First-principles data

Crystal, Space group, System, Functional, Ionization energy [eV]
RbSnCl3, P21/m, "(100) surface, 22.0 Å film", r2SCAN, 6.05
tetragonal As1 Li2 S4 Tl1, I-42m, "(1 0 0) face, 13.2 Å film", HSE12+SOC, 6.67
orthorhombic Cd2 Hg1 Te3, Pmn21, "(1 0 0) face, 6.9 Å film", PBEsol, 5.12
monoclinic Ag1 Ba1 Bi1 Te3, P21/m, "(0 1 0) face, 4.5 Å film", HSE06, 5.12